{"formula": "HfTiO4", "sg": "P-421m", "xc": "r²SCAN", "calculated band gap [eV]": 2.73, "experiment": "HfTiO4 (orthorhombic, Pbcn): optical gap = 3.42 eV (nanostructure, nanocrystalline sputtered film, allowed indirect transition, optical transmission)"}